Calculated properties

K2Au3 [Immm], (112) surface / r²SCAN / specific surface energy: 0.4 J m⁻²
cubic Ti3Al2O(110) surface [P4132, No. 213] / r²SCAN / specific surface energy: 2.0 J m⁻²
orthorhombic ErPt2Si(110) surface [Pnma, No. 62] / r²SCAN / specific surface energy: 1.5 J m⁻²
VTe2I2 [C2/m], (010) surface / r2SCAN+D4 / specific surface energy: 0.1 J m⁻²
rhombohedral Ti3TaC2(01-12) surface [R-3m, No. 166] / r²SCAN / specific surface energy: 2.1 J m⁻²
rhombohedral Pb3(AsO4)2(10-11) surface [R-3m, No. 166] / r²SCAN (remark: may be polar) / specific surface energy: 0.7 J m⁻²
monoclinic Ba2BiTaO6(20-1) surface / r2SCAN+rVV10 / specific surface energy: 0.9 J m⁻²
trigonal ScTe2(0001) surface [P-3m1, No. 164] / r2SCAN+rVV10 / specific surface energy: 0.2 J m⁻²
rhombohedral Fe8Al(02-21) surface [R-3, No. 148] / r²SCAN / specific surface energy: 2.5 J m⁻²
orthorhombic ZrS5(010) surface [Cmcm, No. 63] / r2SCAN+D4 / specific surface energy: 0.1 J m⁻²
κ-Co3AlC(310) surface / r²SCAN / specific surface energy: 2.3 J m⁻²
pyrite-type GeN2(110) surface / r2SCAN+rVV10 / specific surface energy: 3.1 J m⁻²
ullmannite-type IrSbSe(110) surface / r²SCAN / specific surface energy: 1.5 J m⁻²
K3GdBr6 [C2], (33-1) surface / r2SCAN+rVV10 / specific surface energy: 0.2 J m⁻²
ε-CoSi(210) surface, non-spin-polarized / r²SCAN / specific surface energy: 2.3 J m⁻²
hexagonal Nb2Co3Ge(11-23) surface [P63/mmc, No. 194] / r²SCAN / specific surface energy: 2.5 J m⁻²
triclinic Mg4GeN4(101) surface [P-1, No. 2] / r²SCAN / specific surface energy: 1.6 J m⁻²
tetragonal ordered Sn0.75Si0.25(210) surface [P-4m2, No. 115] / r2SCAN+rVV10 / specific surface energy: 0.9 J m⁻²
orthorhombic SrCa23Ti4O32(110) surface [Cmmm, No. 65] / r²SCAN / specific surface energy: 0.7 J m⁻²
monoclinic SrAl4O7(31-1) surface [C2/c, No. 15] / r2SCAN+rVV10 / specific surface energy: 1.5 J m⁻²
Ba3MgRu2O9 [P63/mmc], (10-11) surface / r²SCAN (remark: may be polar) / specific surface energy: 1.1 J m⁻²
CsCl-type ScCu(211) surface / r2SCAN+rVV10 / specific surface energy: 1.7 J m⁻²
monoclinic Ag2NiF4(010) surface [P21/c, No. 14] / r²SCAN / specific surface energy: 0.6 J m⁻²
monoclinic Ag3Al5(101) surface [Cm, No. 8] / r2SCAN+rVV10 / specific surface energy: 1.0 J m⁻²